Calculated properties

Crystal & Case & Functional & Remark & Net Al growth per cycle (100 °C) [atoms/nm²] & Net Ni growth per cycle (100 °C) [atoms/nm²] \\
\hline
thermal ALD recipe for Ni2Al3 on aluminum-terminated Ni2Al3(10-11) with Ni(iPr-dad)2 dosed before Al(C2H5)3 & doses: 10 Pa for 2 s then 100 Pa for 10 s, with 5 s purges, iPr-dad: 1,4-diisopropyl-1,4-diazabutadiene & a mean-field microkinetic model on optB88-vdW//rev-vdW-DF2 (worse than guessing on published processes) & this model missed its lab check; the precursor already loosens a ligand as it lands; the model has no sink for the precursor's carbon, so any that stays limits growth; no growth of Ni2Al3, with solid AlN favoured; that may be false, as this functional puts deposition too far uphill & 0.0086 & 0.00 \\